First-principles data

O interstitial in amorphous InGaZnO4 (cooling rate 3 K/ps), averaged across sites by DD-PBE0 + transition-state theory with r2SCAN prefactors (remark: a learned potential made the glass; not checked against measurements; it may sooner change its charge at most sites; a lower hop is often missed) -> log10(rate/s⁻¹) of O-O bond migration to a new O pair, lowest barrier, q = 0, T = 100 °C -5.4, log10(rate/s⁻¹) of O-O bond migration to a new O pair, lowest barrier, q = 0, T = 250 °C -0.1, log10(rate/s⁻¹) of O-O bond migration to a new O pair, lowest barrier, q = 0, T = 400 °C 2.9
TiCpCl3 adsorbed on Si-terminated C54-TiSi2(111) precovered with 8.8 Si per nm², simulation cell of 1.36 nm² in the surface plane by r2SCAN+rVV10//rev-vdW-DF2 (remark: the same calculation in rev-vdW-DF2 missed its lab check on clean surfaces) -> surface binding energy of the adsorbate, E_b (negative if bound) -0.59 eV, change in E_ads with respect to the pristine surface (positive = less strongly bound) 0.00 eV
reaction of NbCl4I with HI to form NbCl3I2 and HCl in the gas phase by ωB97X-D3(BJ) -> molar activation entropy from infinitely separated reactants along the singlet reaction path at 1 bar and 298 K -153.1 J/(mol K), zero-point energy correction to the activation enthalpy from separated reactants (singlet pathway) -2.6 kJ/mol
bare β-Si3N4(0001), Si atom (bonded to 2 H and 2 I) of intact adsorbed SiH2I2, coverage 0.67 per nm² by r2SCAN on r2SCAN+rVV10 geometries (remark: the surface is metastable, as it has a lower form; at best metastable, as a reacted form is lower) -> ground-state Bader charge of Si 2.22 e, q_Bader(Si) with the core hole (hole charge included) 0.94 e, Bader electrons gained by the adsorbate upon core-hole creation (overestimates the charge transfer) 0.37
clean Cu(111), surface Cu atom (bonded to H and 9 Cu, and to O of the adsorbate; 0.2 Å above the adsorbate-free surface's top heavy atom) beside the adsorbed product of the step OH* → O* + H* (earlier: OH is adsorbed alone), 1.14 nm⁻² coverage by RPBE ΔSCF on r2SCAN+rVV10 geometries (remark: the product may have lower forms) -> Cu 2p3/2 binding energy (referenced to the Fermi level, calibrated to one measured line) 932.50 eV, Cu 2p3/2 relative binding energy (substrate line set to zero) -0.31 eV
hydroxylated MgO(111) surface (13.1 bridging OH per nm²) after substitution of 3.3 OH per nm² with F, lateral cell area of 0.92 nm² by r2SCAN+rVV10 -> ΔE_vac vs. the unmodified surface (referenced to the potential deep in the slab) 0.85 eV
breaking of the Si-N bond of Si(OSiH3)2(NH2)-NHSiH3 by HF together with HCl in water (silicon oxynitride cluster model), associative route in 1 M pre-associated etchant with 3 extra explicit solvent waters by PBE0-D3(BJ)/SMD//B3LYP-D4 (remark: this method missed its lab check) -> reactant-complex free energy at 25 °C, referenced to the free reactants -18.6 kJ/mol, relative Gibbs energy of TS1 (Si-F bond forming and H transfer, 25 °C, separated reactants taken as zero) -0.9 kJ/mol, Gibbs free energy at 25 °C of adduct intermediate Int1 referenced to the infinitely separated reactants -34.2 kJ/mol, G(TS2) − G(separated reactants) for H transfer at 25 °C -37.9 kJ/mol, free energy of intermediate 2 (an adduct) with respect to the isolated reactants at 25 °C -48.5 kJ/mol, free-energy change at 25 °C on going from the isolated reactants to the third transition state (formation of the Si-O bond) -31.4 kJ/mol
alpha-Al2O3 (R-3c), Cl on O's site next to F on O's site, in its lowest form at each charge by HSE (remark: not checked against measurements) -> lowest principal value of the force dipole tensor at defect charge q = -2, Fermi level at the top of the valence band (positive when it dilates the crystal) 23.7 eV, middle eigenvalue of the elastic dipole tensor, charge state -2, E_F at the valence band maximum (positive for lattice expansion) 46.0 eV, maximum principal elastic dipole, charge -2, E_F − E_VBM = 0 (positive for expansion) 67.7 eV
individual Na atom on the (100) surface of Ni by r2SCAN+rVV10 (remark: this method missed its lab check on barriers) -> E_a for hopping along the fast-diffusion direction 0.068 eV
glassy La2Si2O7, reaction La-O + HBr → La-Br + H-O of one molecule with one La-O bond, lowest obtained in a survey of bonds of the same type by PBE0-D3(BJ) on r2SCAN+rVV10 geometries (remark: the same calculation in r2SCAN+rVV10 missed its lab check on reaction energies; a learned potential made the glass; the search is unsure in glasses with a metal; the attacked bond doesn't fully break) -> E(product) − E(empty glass) − E(free molecule) -2.04 eV
the reaction WH2Cp2(g) + 4/17 (CH3)3CNH2(g) → W(s) + 62/17 CH3CCH(g) + 2/17 N2(g) by RPBE//rev-vdW-DF2 (remark: this method missed its lab check, putting depositions too far uphill) -> electronic contribution to the reaction energy 4.02 eV, reaction Gibbs energy at 200 °C with all gaseous species at partial pressures of 1 bar 1.44 eV, reaction Gibbs energy at 300 °C with all gaseous species at partial pressures of 1 bar 0.93 eV, reaction Gibbs energy at 400 °C with all gaseous species at partial pressures of 1 bar 0.43 eV
amorphous In-Ga-Zn oxide (In:Ga:Zn = 2:3:1), O atom (bonded to 3 Ga; 2.92 Å from the defect) at an O vacancy (charge 0; the missing O was bonded to 2 In and 1 Ga; nearest metals Ga at 1.5 Å, In at 2.4 Å, In at 2.5 Å, Zn at 2.9 Å and Ga at 2.9 Å) by r²SCAN (remark: not checked against measurements; a learned potential made the glass; with the core hole its sign may differ) -> O 1s XPS binding energy shift (initial-state approximation) referenced to the mean of all O sites in the defect-free film 0.20 eV, initial-state chemical shift of the O 1s XPS binding energy from the same atom's defect-free value -0.02 eV
adsorbate-free Y2O3(111) in the bixbyite structure, O atom (in C5H7O2; bonded to C, and to 2 Y of the surface) of reacted acetylacetone (enol) (split into C5H7O2 (on Y) and H (on O)), 0.52 nm⁻² coverage by PBEsol ΔSCF on r2SCAN+rVV10 geometries (remark: not checked against measurements; other products may be lower) -> O 1s binding energy minus that of O bonded to C in gaseous acetylacetone -0.69 eV
gaseous GaClI, name: chloroiodogallium by G0W0@ωB97X-D3(BJ)//ωB97X-D3(BJ) (remark: not checked against measurements) -> binding energy of occupied level 1, counted from the highest, with levels of like energy grouped 8.8 eV, binding energy of occupied level 2, counted from the highest, with levels of like energy grouped 10.2 eV, binding energy of occupied level 3, counted from the highest, with levels of like energy grouped 10.4 eV, binding energy of occupied level 4, counted from the highest, with levels of like energy grouped 11.6 eV, binding energy of occupied level 5, counted from the highest, with levels of like energy grouped 12.0 eV, binding energy of occupied level 6, counted from the highest, with levels of like energy grouped 12.5 eV
bare h-La2O3(0001), C atom (in C3H9Si; bonded to 3 H and Si; one of 3 alike) of reacted SiHMe3 (split into C3H9Si (on O) and H (on La)), 0.83 nm⁻² coverage by HSE06 ΔSCF on r2SCAN+rVV10 geometries (remark: its lab check passed, but had no case like this; other products may be lower; a little less sure, as it converged slowly) -> C 1s binding energy (referenced to the vacuum level of the adsorbate-free surface, calibrated to one measured line) 288.98 eV
reaction Ti(N(CH3)2)2Cl2* → Ti(CH3NCH2)(N(CH3)2)Cl2* + H* on Al-terminated Al3Ti(110) precovered with 5.0 C2H5 per nm², simulation cell of 1.4 nm² in the surface plane by harmonic transition-state theory on rev-vdW-DF2 (remark: this method missed its lab check on clean surfaces' barriers; the barrier may be too high, as the path starts above the reactants' lowest state; the program warned about an electronic state; the layer rearranges into a higher form than its reference, and a lower one may exist; may be too fast, as any rise to the separated fragments isn't counted) -> log10 of the forward rate constant in s⁻¹ at 200 °C -8.1, log10 of the forward rate constant in s⁻¹ at 300 °C -4.2, log10 of the forward rate constant in s⁻¹ at 400 °C -1.5, log10 of the reactive sticking probability at 300 °C, assuming no blocking by the layer -18.1
gas-phase oxidative addition MoHCp(CO)2 + Si2H6 → MoH(SiH3)2Cp(CO)2 by ωB97X-D3(BJ) -> molar activation entropy from infinitely separated reactants along the singlet reaction path at 1 bar and 298 K -179.2 J/(mol K), zero-point energy correction to the activation enthalpy from separated reactants (singlet pathway) 7.5 kJ/mol
Nb substituting for one Si atom 4.2 Å beneath the Ru/Si-terminated (110) surface of CsCl-type RuSi by r2SCAN+rVV10 on rescaled rev-vdW-DF2 geometries (remark: the same calculation in rev-vdW-DF2 missed its lab check on pure metals) -> energy to replace one silicon atom with niobium using the elemental solids as reservoirs 0.57 eV
Si diffusion along the coincidence interface of Ru(0001) with Si-terminated 3C-SiC(111), near-coincidence 4:3 cell, rotated through 30°, SiC layer under 1.4% and 1.4% in-plane strain by r²SCAN (remark: this method missed its lab check; an idealized interface) -> substitutional silicon energy relative to the most stable silicon state there 0.00 eV, substitutional silicon–ruthenium vacancy pair energy relative to the most stable silicon state there 1.80 eV, Si interstitial(cy) energy relative to the Si ground-state configuration there 2.37 eV
Si(100)-(2×1), with one OH and one H on each dimer, and every OH on the same side of the row, Cl atom (bonded to Si of the surface) of reacted PCl3 (split into Cl2P (on Si) and Cl (on Si)), coverage 0.85 per nm² by PBEsol ΔSCF on r2SCAN+rVV10 geometries (remark: its lab check passed, but had no case like this; the surface is metastable, as it has a lower form; other products may be lower) -> Cl 2p3/2 binding energy (referenced to the vacuum level of the adsorbate-free surface, calibrated to one measured line) 203.83 eV
the reactant complex of the gas-phase protolysis TaClF4 + HCl → TaCl2F3 + HF, singlet by ωB97X-D3(BJ) -> Ta-F bond length (bond that breaks during the reaction) 1.88 angstrom, MBO of the Ta–F bond that breaks in the reaction 1.00, H-Cl bond length (bond that breaks during the reaction) 1.29 angstrom, MBO of the H–Cl bond that breaks in the reaction 0.95, Ta-Cl internuclear distance for the bond formed in going from reactants to products 2.82 angstrom, Ta-Cl Mayer bond order (bond formed by the reaction) 0.27
N vacancy plus F close to the interface between SiO2 and a polar face of GaN, 5.9 Å inside GaN from interface 2, SiO2/GaN on the (000-1) N face by r²SCAN (remark: one site in one model; a metastable level in HSE06; the same calculation in HSE06 missed its lab check) -> ε(+2/+1) − E_VBM, GaN 2.33 eV, ε(+1/0) − E_VBM, GaN 1.88 eV
wurtzite ZnO (P63mc), N on O's site next to a vacancy of Zn, net spin 2 μB at charge -1 and 1 μB at charge -2 by HISS (remark: one charge is never the lowest (negative U); such values missed their lab check) -> structural relaxation energy of the q = -1 state from the atomic positions of the q = -2 state 0.90 eV, electron–phonon coupling strength (Huang–Rhys factor) in charge state -1, from the geometry of charge state -2 31, effective harmonic phonon energy of the q = -1 potential energy curve in the -1/-2 configuration coordinate diagram 25 meV, structural relaxation energy of the q = -2 state from the atomic positions of the q = -1 state 1.23 eV, electron–phonon coupling strength (Huang–Rhys factor) in charge state -2, from the geometry of charge state -1 31, effective harmonic phonon energy of the q = -2 potential energy curve in the -1/-2 configuration coordinate diagram 37 meV
amorphous indium-gallium oxide (3:1 In:Ga), O atom (bonded to 3 In at 2.07 to 2.14 Å) (the lower in coupling of 2 such), quenched sample no. 5, free of defects by r²SCAN (remark: such values missed their lab check; a learned potential made the glass) -> C_Q(¹⁷O) 3.04 MHz, quadrupole asymmetry parameter η 0.69